Calculated properties

(10-11)-oriented ZrCoSn surface (space group P-62m) by r2SCAN -> surface energy per unit area 1.7 J/m²